rev-vdW-DF2 gives Hf2PtSe4Te2 (space group P3m1) a DOS within ~0.2 eV of E_F of 0.153 states/eV per atom.

GGA-PBEsol predicts that SrCuAgGeS3Se (space group P1) has a mean atomic volume of 21.2 Å3/atom.

CHGNet 0.3.0 (machine-learned potential) predicts that SrLu2S2H4 (space group I4/mmm) (+1% uniaxial strain parallel to [100]) has a mean atomic volume of 14.6 Å3/atom.

evGW@r²SCAN predicts that HfSe2Br2 (space group C2/m) (remark: doubtful: the step to a band edge, which was taken from another method's bands, may not hold here) has a calculated energy band gap of 3.16 eV.

r²SCAN predicts that NbWTi2C4 (space group R3m) (remark: without LO-TO splitting) has a maximum zone-center phonon frequency (no LO-TO splitting) of 707 cm-1.

r²SCAN predicts that Pt2NiAl3 (space group R3m) ((11-20) biaxial strain, ε = -0.5%) (remark: without LO-TO splitting) has a maximum zone-center phonon frequency (no LO-TO splitting) of 325 cm-1.

GW (G0W0 from PBEsol) gives CaF2-type nickel disilicide a calculated energy band gap of 0.00 eV.

PET-OMAD-S (machine-learned potential) predicts that ordered Ga0.25Al0.75P0.75As0.25 (space group Pmm2) (remark: without LO-TO splitting) has a maximum zone-center phonon frequency (no LO-TO splitting) of 449 cm-1.